Calculated properties

crystal & symmetry & case & observed & theory & remark & m$_{e}$* [m_0] \\
\hline
LiSr$_{2}$AuO$_{4}$ & P4/mmm & +2% biaxial strain in the (001) plane & - & DFT (PBEsol) & - & 0.99 \\
Cs$_{2}$PdTeO$_{6}$ & P$\bar{3}$m1 & - & - & r2SCAN-L & - & 4.40 \\
PbFCl-type bismuth oxide bromide & - & -4.5% biaxial strain in the (001) plane, other dimensions held & - & rev-vdW-DF2 & - & 0.41 \\
C$_{4}$H$_{5}$N$_{3}$O$_{5}$ & P$\bar{1}$ & at 3 GPa & - & HSE06+D3(BJ) & doubtful & 3.79 \\
BaSCl & C2/m & - & - & DFT (LDA) & - & 1.02 \\
WOBr$_{2}$I$_{2}$ & P1 & - & - & hybrid DFT (HSE06) & - & 0.53 \\
La$_{2}$NiZrO$_{6}$ & R$\bar{3}$ & - & - & DFT (r2SCAN) & not the ground state; doubtful & 1.36 \\
lanthanum hafnate & P2$_{1}$ & on the lattice of La2Ti2O7 & - & hybrid DFT (HSE06) & - & 1.89 \\
Ca$_{2}$BiNbO$_{6}$ & C2/m & -3% uniaxial strain along [010] & - & DFT (r2SCAN) & doubtful & 0.53 \\
Ba$_{2}$SnOS$_{3}$ & Immm & - & - & AM05 & - & 0.27 \\
Ba$_{3}$Nb$_{2}$O$_{8}$ & R$\bar{3}$m & on the lattice of Sr3Nb2O8 & - & DFT (r2SCAN) & - & 1.08 \\
MgPb4S5 & R-3m & - & - & SCAN+rVV10 & - & 0.27 \\
C2H4S2 & Pna21 & +0.75% shear strain between [010] and [100] & - & r2SCAN-L & doubtful: the cell may not be fully relaxed & 2.68 \\
LaBiO$_{3}$ & C2/m & - & - & DFT (r2SCAN) & doubtful: two programs disagree under PBEsol & 1.54 \\
RbCl2 & I4/mmm & +1.5% biaxial strain in the (110) plane & - & BEEF-vdW & - & 1.69 \\
NaCdPS$_{4}$ & I$\bar{4}$ & - & - & WC & - & 0.49 \\
SnTiHfS6 & Cm & - & - & TM & doubtful & 0.78 \\
CdCN2 & R-3m & - & - & hybrid DFT (HSE06) & doubtful & 0.70 \\
SrPtH$_{4}$ & Immm & +2.25% shear strain between [001] and [100] & - & DFT (r2SCAN) & - & 0.30 \\
carbon disulfide & P4$_{2}$/mnm & - & - & rev-vdW-DF2 & doubtful & 1.11 \\
Li3NbO8 & I-42m & - & - & DFT (PBEsol) & - & 0.88 \\
MgZnMo2N4 & P-3m1 & - & - & r2SCAN+rVV10 & - & 0.70 \\
SrCaS2O8 & R-3 & -1.6% uniaxial strain along [0001] & - & LAK & - & 0.48 \\
ZnAl$_{2}$HfN$_{4}$ & I$\bar{4}$2m & - & - & hybrid DFT (HSE06) & - & 0.46 \\
Ba$_{3}$ZrTi$_{2}$O$_{9}$ & P$\bar{3}$m1 & - & - & DFT (PBEsol) & - & 0.60 \\
C8H4Cr2S8P2 & Cmce & - & - & r2SCAN+rVV10 & doubtful & 3.38 \\
AgCNSe & Pnnm & - & - & DFT (PBEsol) & - & 0.44 \\
RbVCl$_{6}$ & C2/m & - & - & sX-LDA & doubtful & 2.15 \\
Ta$_{4}$Co$_{5}$P$_{5}$ & I$\bar{4}$ & at 4 GPa & - & hybrid DFT (HSE06) & doubtful & 2.13 \\
cadmium sulphide & R3m & at 6 GPa & CdS (wurtzite, zincblende) at ambient pressure: electron mass 0.21 m_e (300 K) & DFT (PBEsol) & - & 0.13 \\
SiCl$_{2}$F$_{3}$I & Cmce & - & - & rVV10 & - & 1.33 \\
RbKCdO$_{2}$ & I4mm & - & - & DFT (LDA) & - & 0.61 \\